First-principles data

Within r2SCAN, WCo₂Al in P4/mmm is found to have an elastic constant C13 of 164.3 GPa, an elastic constant C33 of 387.5 GPa, an elastic constant C44 of 189.5 GPa, a Drude plasma energy (mean over directions) of 4.848 eV, a Drude plasma energy (in the basal plane) of 5.012 eV and a Drude plasma energy (along c) of 4.500 eV.